Computed values

crystal; space group; system; theory; remark; result
HfSe2; P-3m1; cleavage on the (0001) plane, 1T polytype; r2SCAN+rVV10; "this method missed its lab check; leaves out plastic flow and lattice trapping"; critical mode-I stress intensity factor from the Griffith criterion 0.104 MPa m^0.5
AuSn; P63/mmc; cleavage on the (0001) plane, NiAs-type structure; r²SCAN; "this method missed its lab check; the clean faces are a reconstruction, which may need heat to form; leaves out plastic flow and lattice trapping"; "minimum Griffith mode-I fracture toughness over crack-front directions 0.353 MPa m^0.5; highest mode-I Griffith critical stress intensity K_G among all crack-front directions 0.354 MPa m^0.5"